formula	case	functional	remark	E_ads = E(surface + reactant) − E(surface) − E(reactant) [eV]	ΔE_rxn with reactants and products at infinite separation [eV]	energy of the separated products relative to the separated reactants for the best site found [eV]
OH-terminated SiO2(101) (α-cristobalite, single silanols, 4.9 OH nm⁻²)	etch step (*O)Si(OH)3 + H3PO4(g) → *OH + Si(OH)3(OPO(OH)2)(g) (H3PO4 breaking the last Si-O back bond; once the site has reacted with 2 H2O), cell area 1.63 nm²	r2SCAN+rVV10	not checked against measurements	-1.38	0.56	0.38